DFT results

Cd5SSe4 (I-4) by DFT-r2SCAN -> calculated band-gap energy 1.13 eV
HfO6Sr2Zr (I4/m) by MS-B86bl -> E_form -3.25 eV atom⁻¹
selenium monosulfide (P2_12_12_1), Sb_S center (site 2 of 2), 1 in 16 by DFT (LDA) -> M_tot per cell 0.956 μB, maximum atom-resolved spin moment 0.338 μB
Ta2WMn (Pmma) by DFT-PBEsol (remark: without LO-TO splitting) -> maximum zone-center phonon frequency (no LO-TO splitting) 268 cm^-1
Pb5Se2Te3 (I4/mmm) by PET-OMat-S (machine-learned potential) -> atomic volume 33.3 Å³ per atom
As2TiZr (R3m), (11-20)-oriented surface, 5.5 Å film by BLYP -> electronic DOS in a window of about ±0.2 eV centered on the Fermi energy 0.655 states/eV per atom
Ge2RhYZn (I-4m2) by r2SCAN+D3(BJ)-ATM -> electronic DOS in a window of about ±0.4 eV centered on the Fermi energy 0.389 states/eV per atom
double perovskite Ca2O6SbSc, Bi_Sb center, 1 in 4 by DFT-PBEsol -> ΔE_sub 2.65 eV